TiZr2HfO8 in No. 6, uniaxial [100] strain of +1.2% / PBEsol / length of lattice vector a 6.421 angstrom / cell length b 3.949 angstrom / unit cell dimension c 9.344 angstrom / mass per unit volume 3.761 g/cm³ / mean nearest-neighbor separation 1.935 angstrom / shortest center-to-vertex distance in the Zr coordination polyhedron 1.941 angstrom